Calculated properties

PBEsol run on Ag₃TeSe₃Br in R3m finished: volume = 27.3 Å³/atom
EAM (force field) run on MoNi₇ in P6̄m2, biaxial ε∥ = -1%, (0001) plane finished: volume = 11.3 Å³/atom
GFN1-xTB (tight binding) run on Bi₈Te₃ in R3̄m, at 6 GPa finished: volume = 30.2 Å³/atom
PBEsol run on Mg₂SnS₄ in Fd3̄m finished: volume = 21.0 Å³/atom
r2SCAN run on Cd₃BeSSe₃ in P3m1 finished: volume = 25.2 Å³/atom
HSE06+D3(BJ) run on C₂H₆Br₅SeTa in Cmc2₁ finished: volume = 19.2 Å³/atom
PBEsol run on CuSn2Bi in P21/m finished: volume = 23.0 Å³/atom
rVV10 run on C₂Cl₁₆Si₆ in P1̄ finished: volume = 24.1 Å³/atom